Within r2SCAN+rVV10, lutetium-doped AlN, hexagonal BN-like polymorph with planarity enforced, 33.3% cation-site doping (ε$_{xx}$ = ε$_{yy}$ = +1% referred to the wurtzite phase's (0001) plane, one SQS realization, Al$_{32}$Lu$_{16}$N$_{48}$) (remark: not checked against measurements) is found to have an energy relative to the wz film of 257.2 meV per formula unit.
Within PBE0-D3(BJ)//ωB97X-D3(BJ), the gas-phase dissociative ionization e⁻ + SiEt(OMe) → Si(OMe) + C2H5⁺ + 2 e⁻ (remark: not checked against measurements) is found to have an E$_{th}$ (thermochemical, 0 K) of 11.00 eV.